LAK on r2SCAN geometries predicts that a Ga atom (neighbours O at 1.80, 1.87, 1.87 and 1.89 Å; nearest metal Ga at 3.12 Å; 3.16 Å from the defect) at interstitial H (charge 0; as H on metal; nearest metals Zn at 1.9 Å, In at 2.7 Å, Ga at 2.9 Å, Ga at 3.2 Å and In at 3.2 Å) in amorphous form of InGaZnO<sub>4</sub> (remark: a learned potential made the glass; the structure isn't a minimum in HSE06; the isotropic part lacks core polarization; this form is never the stable one in HSE06) has an isotropic hyperfine parameter for ⁶⁹Ga of -27.9 MHz, a principal hyperfine parameter A<sub>ii</sub>(⁶⁹Ga), smallest by absolute value of -26.3 MHz, a gallium-69 principal hyperfine parameter A of intermediate magnitude of -28.6 MHz and a ⁶⁹Ga hyperfine principal value (largest in magnitude) of -28.7 MHz.